2D heterostructure gallium selenide/bismuth tellurobromide
functional: r2SCAN+rVV10 with HSE06 band edges
remark: this method failed a lab check: barrier for holes
VBM of the bottom layer relative to the top layer: -0.548 eV

2D heterostructure zirconium nitride iodide/BiBrTe
functional: r2SCAN+rVV10 with HSE06 band edges
remark: this method failed a lab check: barrier for holes
VBM of the bottom layer relative to the top layer: -0.444 eV

2D heterostructure bismuth tellurobromide/antimony telluride
functional: r2SCAN+rVV10 with HSE06 band edges
remark: unreliable, as it has next to no gap; this method failed a lab check: barrier for holes
VBM of the bottom layer relative to the top layer: 1.637 eV

2D heterostructure BiITe/In2Se3-tet
functional: r2SCAN+rVV10 with HSE06 band edges
remark: this method failed a lab check: barrier for holes
VBM of the bottom layer relative to the top layer: 0.229 eV

2D heterostructure BiClTe/phosphorene
functional: r2SCAN+rVV10 with HSE06 band edges
remark: this method failed a lab check: barrier for holes
VBM of the bottom layer relative to the top layer: 0.510 eV

HfSe3 on BiOBr
functional: r2SCAN+rVV10 with HSE06 band edges
remark: this method failed a lab check: barrier for holes
VBM of the bottom layer relative to the top layer: -2.234 eV

2D heterostructure In2Se3-tet/PbBi₂Te₄
functional: r2SCAN+rVV10 with HSE06 band edges
remark: this method failed a lab check: barrier for holes
VBM of the bottom layer relative to the top layer: -0.026 eV

2D heterostructure palladium disulfide/PtTeS
functional: r2SCAN+rVV10 with HSE06 band edges
remark: this method failed a lab check: barrier for holes
VBM of the bottom layer relative to the top layer: -0.062 eV